PET-OMat-S (machine-learned potential) run on hexagonal Co2FeNi in P-6m2, hexagonal finished: elastic constant C44 = 69.49 GPa, Poisson's ratio (Hill average) = 0.273, longitudinal speed of sound in a polycrystal = 5.355 km/s, transverse speed of sound in a polycrystal = 2.991 km/s, elastic Debye temperature = 448.8 K